Computed values

With r²SCAN+rVV10//rev-vdW-DF2, we obtain for CH* on CN-precovered Ru(0001), 3.9 CN nm⁻² (periodic surface cell of 1.02 square nanometres) (remark: the same calculation in rev-vdW-DF2 missed its lab check on clean surfaces) a ΔE$_{form}$ (ref. CH$_4$(g) and H$_2$(g)) of 0.74 eV and an adsorption energy difference from the bare surface (positive if weaker) of 0.30 eV. With optB88-vdW//rev-vdW-DF2, we obtain for MoI adsorbed on Mo(110) precovered with 6.2 O per nm² (1.12 nm² cell) (remark: the same calculation in rev-vdW-DF2 missed its lab check on clean surfaces) an energy of formation from Mo(s), HI(g) and H$_2$(g) of -0.26 eV.